We ran HISS on Sb on Si's site next to Te on Si's site in diamond cubic Si [Fd-3m] (net spin 0 μB at charge +3 and 1 μB at charge +2) (remark: the pair isn't bound at some charges; such values missed their lab check) and found that its Franck–Condon energy EFC in final charge state +3, from the ground-state geometry of initial charge state +2 is 0.27 eV, its S (q = +3, from the q = +2 geometry) is 14, its effective phonon energy ħΩ in charge state +3, along the +3/+2 configuration coordinate is 18 meV, its Franck–Condon energy EFC in final charge state +2, from the ground-state geometry of initial charge state +3 is 0.22 eV, its S (q = +2, from the q = +3 geometry) is 16 and its effective phonon energy ħΩ in charge state +2, along the +3/+2 configuration coordinate is 14 meV.
When a Cr_Al center in AlN (aluminum nitride) (total magnetic moment 4 μB for q = -1 and 5 μB for q = -2) is calculated with HSE (remark: such values missed their lab check), the Franck–Condon energy EFC in final charge state -1, from the ground-state geometry of initial charge state -2 is 0.75 eV, the S (q = -1, from the q = -2 geometry) is 14, the effective phonon energy ħΩ in charge state -1, along the -1/-2 configuration coordinate is 45 meV, the Franck–Condon energy EFC in final charge state -2, from the ground-state geometry of initial charge state -1 is 0.70 eV, the S (q = -2, from the q = -1 geometry) is 14 and the effective phonon energy ħΩ in charge state -2, along the -1/-2 configuration coordinate is 41 meV.
We ran HISS on a Cu_Cd center in CdTe (cadmium telluride) (total magnetic moment 1 μB for q = 0 and 0 μB for q = -1) (remark: from an extrapolated curve; such values missed their lab check) and found that its Franck–Condon energy EFC in final charge state 0, from the ground-state geometry of initial charge state -1 is 0.11 eV and its S (q = 0, from the q = -1 geometry) is 10.
We ran r²SCAN on C on As's site next to a vacancy of Ga in zinc-blende GaAs [F-43m] (net spin 0 μB at charge 0 and 1 μB at charge -1, in a metastable form at charge -1) (remark: the same atoms are lower as another defect; the pair isn't bound at some charges; such values missed their lab check) and found that its Franck–Condon energy EFC in final charge state 0, from the ground-state geometry of initial charge state -1 is 0.36 eV and its Franck–Condon energy EFC in final charge state -1, from the ground-state geometry of initial charge state 0 is 0.46 eV.
When an Au_Zr center in monoclinic zirconia (total magnetic moment 0 μB for q = -1 and 1 μB for q = -2) is calculated with DD-r2SCAN (remark: such values missed their lab check), the Franck–Condon energy EFC in final charge state -1, from the ground-state geometry of initial charge state -2 is 1.36 eV, the S (q = -1, from the q = -2 geometry) is 27, the effective phonon energy ħΩ in charge state -1, along the -1/-2 configuration coordinate is 45 meV, the Franck–Condon energy EFC in final charge state -2, from the ground-state geometry of initial charge state -1 is 1.38 eV, the S (q = -2, from the q = -1 geometry) is 31 and the effective phonon energy ħΩ in charge state -2, along the -1/-2 configuration coordinate is 40 meV.
We ran DD-RSH-CAM on a Cl_S center in 3R-molybdenum disulfide (lattice site of multiplicity 3 and Wyckoff letter a, bonded to 3 Mo, bond lengths averaging 2.40 Å) (remark: unreliable, as a larger cell changes the relaxation energy greatly; this method missed its lab check on levels) and found that its lattice relaxation energy for hole capture by the 0 charge state is 0.19 eV.
When the Zn_Ga–V_Ga pair in InGaZnO4 (IGZO) [P2/m, no. 10] (cation-ordered cell, M = 4 μB at charge +2, M = 3 μB at charge +1) is calculated with r²SCAN (remark: the same atoms are lower as another defect; one charge would lose its carrier to a band; depends on the cell's size; from an extrapolated curve; such values missed their lab check), the Franck–Condon energy EFC in final charge state +2, from the ground-state geometry of initial charge state +1 is 0.32 eV and the S (q = +2, from the q = +1 geometry) is 9.4.
We ran HSE on a Na_C center in diamond (carbon) (total magnetic moment 2 μB for q = -1 and 1 μB for q = -2) (remark: the spin is unsure; such values missed their lab check) and found that its Franck–Condon energy EFC in final charge state -1, from the ground-state geometry of initial charge state -2 is 0.10 eV, its S (q = -1, from the q = -2 geometry) is 2.5, its effective phonon energy ħΩ in charge state -1, along the -1/-2 configuration coordinate is 39 meV, its Franck–Condon energy EFC in final charge state -2, from the ground-state geometry of initial charge state -1 is 0.10 eV, its S (q = -2, from the q = -1 geometry) is 2.5 and its effective phonon energy ħΩ in charge state -2, along the -1/-2 configuration coordinate is 39 meV.
When the Ge_Si–V_O pair in alpha-quartz silica [P3221, no. 154] (total magnetic moment 0 μB for q = 0 and 1 μB for q = -1) is calculated with HISS (remark: the same atoms are lower as another defect; from an extrapolated curve; such values missed their lab check), the Franck–Condon energy EFC in final charge state -1, from the ground-state geometry of initial charge state 0 is 2.20 eV and the S (q = -1, from the q = 0 geometry) is 84.
When the N_O–H_i pair in beta-gallium oxide (O site with Ga coordination number 3 and average bond distance 1.87 Å, supercell moment 1 μB for charge +1, 0 μB for charge 0, metastable atomic arrangement for charge +1) is calculated with HISS (remark: one charge is never the lowest (negative U); from an extrapolated curve; such values missed their lab check), the Franck–Condon energy EFC in final charge state +1, from the ground-state geometry of initial charge state 0 is 1.42 eV and the S (q = +1, from the q = 0 geometry) is 41.
We ran HSE on N on O's site next to Ta on Hf's site in monoclinic HfO2 [P21/c] (on the O site with 4 Hf neighbours at a mean 2.20 Å, net spin 0 μB at charge 0 and 1 μB at charge -1) (remark: such values missed their lab check) and found that its Franck–Condon energy EFC in final charge state 0, from the ground-state geometry of initial charge state -1 is 0.85 eV, its S (q = 0, from the q = -1 geometry) is 15, its effective phonon energy ħΩ in charge state 0, along the 0/-1 configuration coordinate is 48 meV, its Franck–Condon energy EFC in final charge state -1, from the ground-state geometry of initial charge state 0 is 0.78 eV, its S (q = -1, from the q = 0 geometry) is 14 and its effective phonon energy ħΩ in charge state -1, along the 0/-1 configuration coordinate is 45 meV.
When a N_Se center in 2H-tungsten diselenide (total magnetic moment 1 μB for q = 0 and 0 μB for q = -1) is calculated with r²SCAN (remark: such values missed their lab check), the Franck–Condon energy EFC in final charge state 0, from the ground-state geometry of initial charge state -1 is 0.02 eV, the S (q = 0, from the q = -1 geometry) is 1.0, the effective phonon energy ħΩ in charge state 0, along the 0/-1 configuration coordinate is 19 meV, the Franck–Condon energy EFC in final charge state -1, from the ground-state geometry of initial charge state 0 is 0.02 eV, the S (q = -1, from the q = 0 geometry) is 1.0 and the effective phonon energy ħΩ in charge state -1, along the 0/-1 configuration coordinate is 19 meV.
We ran HSE on N on C's site next to a vacancy of Si in 4H-SiC [P63mc] (on the hexagonal site of C and the quasi-cubic site of Si, net spin 1 μB at charge 0 and 2 μB at charge -1) (remark: may be a broken-symmetry spin state; such values missed their lab check) and found that its Franck–Condon energy EFC in final charge state 0, from the ground-state geometry of initial charge state -1 is 0.27 eV, its S (q = 0, from the q = -1 geometry) is 4.0, its effective phonon energy ħΩ in charge state 0, along the 0/-1 configuration coordinate is 56 meV, its Franck–Condon energy EFC in final charge state -1, from the ground-state geometry of initial charge state 0 is 0.26 eV, its S (q = -1, from the q = 0 geometry) is 3.9 and its effective phonon energy ħΩ in charge state -1, along the 0/-1 configuration coordinate is 55 meV.
When a V_Al center in theta-alumina (Al site with 4 O ligands, mean bond length 1.77 Å, net spin moment 1 μB when the charge is -2 and 0 μB when it is -3) is calculated with DD-r2SCAN (remark: an unsure charge correction; such values missed their lab check), the Franck–Condon energy EFC in final charge state -2, from the ground-state geometry of initial charge state -3 is 1.59 eV, the S (q = -2, from the q = -3 geometry) is 23, the effective phonon energy ħΩ in charge state -2, along the -2/-3 configuration coordinate is 63 meV, the Franck–Condon energy EFC in final charge state -3, from the ground-state geometry of initial charge state -2 is 1.60 eV, the S (q = -3, from the q = -2 geometry) is 22 and the effective phonon energy ħΩ in charge state -3, along the -2/-3 configuration coordinate is 68 meV.
We ran HSE on the In_Ga–V_Ga pair in GaN (gallium nitride) (total magnetic moment 3 μB for q = 0 and 2 μB for q = -1) (remark: the spin is unsure; such values missed their lab check) and found that its Franck–Condon energy EFC in final charge state 0, from the ground-state geometry of initial charge state -1 is 0.50 eV, its S (q = 0, from the q = -1 geometry) is 13, its effective phonon energy ħΩ in charge state 0, along the 0/-1 configuration coordinate is 31 meV, its Franck–Condon energy EFC in final charge state -1, from the ground-state geometry of initial charge state 0 is 0.53 eV, its S (q = -1, from the q = 0 geometry) is 13 and its effective phonon energy ħΩ in charge state -1, along the 0/-1 configuration coordinate is 33 meV.
We ran r²SCAN on an Os_Sn center in cassiterite (tin dioxide) (net magnetization 0 μB (q = +2), 1 μB (q = +1), metastable geometry for q = +1) (remark: such values missed their lab check) and found that its Franck–Condon energy EFC in final charge state +2, from the ground-state geometry of initial charge state +1 is 0.67 eV, its S (q = +2, from the q = +1 geometry) is 13, its effective phonon energy ħΩ in charge state +2, along the +2/+1 configuration coordinate is 41 meV, its Franck–Condon energy EFC in final charge state +1, from the ground-state geometry of initial charge state +2 is 0.69 eV, its S (q = +1, from the q = +2 geometry) is 13 and its effective phonon energy ħΩ in charge state +1, along the +2/+1 configuration coordinate is 42 meV.
We ran r²SCAN on the Ti_Si–V_N pair in β-silicon nitride (N site with Si coordination number 3 and average bond distance 1.73 Å, supercell moment 0 μB for charge +3, 1 μB for charge +2, metastable atomic arrangement for charge +3) (remark: one charge is never the lowest (negative U); one charge would lose its carrier to a band; from an extrapolated curve; such values missed their lab check) and found that its Franck–Condon energy EFC in final charge state +3, from the ground-state geometry of initial charge state +2 is 1.20 eV and its S (q = +3, from the q = +2 geometry) is 38.
We ran DD-r2SCAN on a V_Be center in bromellite (beryllium oxide) (total magnetic moment 2 μB for q = 0 and 1 μB for q = -1) (remark: such values missed their lab check) and found that its Franck–Condon energy EFC in final charge state 0, from the ground-state geometry of initial charge state -1 is 1.37 eV, its S (q = 0, from the q = -1 geometry) is 14, its effective phonon energy ħΩ in charge state 0, along the 0/-1 configuration coordinate is 91 meV, its Franck–Condon energy EFC in final charge state -1, from the ground-state geometry of initial charge state 0 is 1.49 eV, its S (q = -1, from the q = 0 geometry) is 14 and its effective phonon energy ħΩ in charge state -1, along the 0/-1 configuration coordinate is 103 meV.
When a vanadium-for-Si substitution in sinoite (disilicon dinitride oxide) (total magnetic moment 2 μB for q = -1 and 3 μB for q = -2) is calculated with HSE (remark: such values missed their lab check), the Franck–Condon energy EFC in final charge state -1, from the ground-state geometry of initial charge state -2 is 1.10 eV, the S (q = -1, from the q = -2 geometry) is 23, the effective phonon energy ħΩ in charge state -1, along the -1/-2 configuration coordinate is 40 meV, the Franck–Condon energy EFC in final charge state -2, from the ground-state geometry of initial charge state -1 is 1.00 eV, the S (q = -2, from the q = -1 geometry) is 22 and the effective phonon energy ħΩ in charge state -2, along the -1/-2 configuration coordinate is 38 meV.
We ran DD-r2SCAN on a V_Ge center in rutile germanium dioxide [P42/mnm, no. 136] (total magnetic moment 1 μB for q = -3 and 0 μB for q = -4) (remark: such values missed their lab check) and found that its Franck–Condon energy EFC in final charge state -3, from the ground-state geometry of initial charge state -4 is 1.32 eV, its S (q = -3, from the q = -4 geometry) is 28, its effective phonon energy ħΩ in charge state -3, along the -3/-4 configuration coordinate is 42 meV, its Franck–Condon energy EFC in final charge state -4, from the ground-state geometry of initial charge state -3 is 1.63 eV, its S (q = -4, from the q = -3 geometry) is 32 and its effective phonon energy ħΩ in charge state -4, along the -3/-4 configuration coordinate is 47 meV.
When a Fe_Al center in rhombohedral lanthanum aluminate [R-3c, no. 167] (total magnetic moment 4 μB for q = +1 and 5 μB for q = 0) is calculated with HISS (remark: such values missed their lab check), the Franck–Condon energy EFC in final charge state +1, from the ground-state geometry of initial charge state 0 is 1.17 eV, the S (q = +1, from the q = 0 geometry) is 23, the effective phonon energy ħΩ in charge state +1, along the +1/0 configuration coordinate is 44 meV, the Franck–Condon energy EFC in final charge state 0, from the ground-state geometry of initial charge state +1 is 1.47 eV, the S (q = 0, from the q = +1 geometry) is 29 and the effective phonon energy ħΩ in charge state 0, along the +1/0 configuration coordinate is 46 meV.
We ran HISS on a Sn_Zn center in ZnO (zinc oxide) (total magnetic moment 0 μB for q = +2 and 1 μB for q = +1) (remark: such values missed their lab check) and found that its Franck–Condon energy EFC in final charge state +2, from the ground-state geometry of initial charge state +1 is 0.74 eV, its S (q = +2, from the q = +1 geometry) is 13, its effective phonon energy ħΩ in charge state +2, along the +2/+1 configuration coordinate is 55 meV, its effective phonon energy ħΩ in charge state +1, along the +2/+1 configuration coordinate is 36 meV and its emission linewidth at 0 K for hole capture by the +1 charge state is 0.54 eV.
We ran DD-r2SCAN on a Sn_Y center in bixbyite yttrium oxide (Y site with 6 O ligands, mean bond length 2.28 Å, net spin moment 1 μB when the charge is -2 and 0 μB when it is -3) (remark: one charge is never the lowest (negative U); such values missed their lab check) and found that its Franck–Condon energy EFC in final charge state -2, from the ground-state geometry of initial charge state -3 is 0.92 eV, its S (q = -2, from the q = -3 geometry) is 22, its effective phonon energy ħΩ in charge state -2, along the -2/-3 configuration coordinate is 34 meV, its Franck–Condon energy EFC in final charge state -3, from the ground-state geometry of initial charge state -2 is 0.91 eV, its S (q = -3, from the q = -2 geometry) is 22 and its effective phonon energy ħΩ in charge state -3, along the -2/-3 configuration coordinate is 33 meV.
We ran r²SCAN on C on O's site in HfZrO4 [Pc] (on the O site with 2 Hf + 2 Zr neighbours at a mean 2.19 Å, net spin 0 μB at charge +4 and 1 μB at charge +3, in a metastable form at charge +4) (remark: it has rearranged away from the named sites; such values missed their lab check) and found that its Franck–Condon energy EFC in final charge state +4, from the ground-state geometry of initial charge state +3 is 1.31 eV, its S (q = +4, from the q = +3 geometry) is 36, its effective phonon energy ħΩ in charge state +4, along the +4/+3 configuration coordinate is 31 meV, its Franck–Condon energy EFC in final charge state +3, from the ground-state geometry of initial charge state +4 is 1.36 eV, its S (q = +3, from the q = +4 geometry) is 34 and its effective phonon energy ħΩ in charge state +3, along the +4/+3 configuration coordinate is 36 meV.